SevenNet-l3i5 (machine-learned potential) run on Al₃CuNiPt(110) surface (P4mm, #99), 6.3 Å film finished: surface energy σ = 1.11 J m-2
LDA run on Hf2Ti2C3N (R-3m), (11-20) surface, 4.7 Å film (remark: doubtful: it includes the strain energy of another functional's geometry) finished: surface energy σ = 3.99 J m-2